Calculated properties

WC predicts that Au8SiGeO8 (P-4) (remark: doubtful: it includes the strain energy of another functional's geometry) has a ΔE_f of -0.54 eV atom⁻¹.